Computed values

Rb4AgCuTiF12 (I41md) by r2SCAN+U -> net magnetic moment 0.00 μB/atom
Ge3WN4 (P63) by DFT-r2SCAN -> net magnetic moment 0.00 μB/atom
tetragonal Mn$_{4}$AlSnGe (P4/nmm, no. 129) by DFT-r2SCAN -> net magnetic moment 0.00 μB/atom
KCo3Ru4O12 (P-1) by DFT-r2SCAN (remark: the magnetic order is undecided) -> net magnetic moment 0.20 μB/atom